PBEsol run on Sc4SbTe4 in C2/m, +2% uniaxial strain along [001] finished: density of states within about 0.2 eV of the Fermi level = 0.307 states/eV per atom, energy relative to the unstrained cell = 2.014 meV/atom, uniaxial stress, positive in tension = 1.195 GPa
PBEsol run on Sn2Cd3SeTe4 in Cm finished: volume = 34.4 Å³/atom